{"formula": "Mo substituting for Pd in amorphous Pd80Si20", "case": "mean over sites", "xc": "r2SCAN meta-GGA", "remark": "this method missed its lab check; a learned potential made the glass; only 1 site gave a value; sites were chosen for an easy hop of the host's atom", "ΔEa vs Pd self-diffusion, vacancy hop (barrier difference − binding) [eV]": 0.02}
{"formula": "Hg substituting for Pd in amorphous Pd78Cu6Si16", "case": "mean over sites", "xc": "RPBE on r²SCAN geometries", "remark": "the same calculation in r2SCAN missed its lab check; a learned potential made the glass; only 2 sites gave a value; sites were chosen for an easy hop of the host's atom", "ΔEa vs Pd self-diffusion, vacancy hop (barrier difference − binding) [eV]": -0.27}
{"formula": "Al substituting for Pd in amorphous Pd80Si20", "case": "mean over sites", "xc": "r2SCAN meta-GGA", "remark": "this method missed its lab check; a learned potential made the glass; some hops end in hardly any well; some hops differ from the host atom's; sites were chosen for an easy hop of the host's atom", "ΔEa vs Pd self-diffusion, vacancy hop (barrier difference − binding) [eV]": -0.07}
{"formula": "Rh substituting for Pd in amorphous Pd80Si20", "case": "mean over sites", "xc": "PBEsol on r²SCAN geometries", "remark": "the same calculation in r2SCAN missed its lab check; a learned potential made the glass; other atoms move most in some hops; some hops don't start from their lowest state; some hops differ from the host atom's; only 2 sites gave a value; sites were chosen for an easy hop of the host's atom", "ΔEa vs Pd self-diffusion, vacancy hop (barrier difference − binding) [eV]": 0.09}
{"formula": "W substituting for Pd in amorphous Pd80Si20", "case": "mean over sites", "xc": "RPBE on r²SCAN geometries", "remark": "the same calculation in r2SCAN missed its lab check; a learned potential made the glass; only 2 sites gave a value; sites were chosen for an easy hop of the host's atom", "ΔEa vs Pd self-diffusion, vacancy hop (barrier difference − binding) [eV]": 0.49}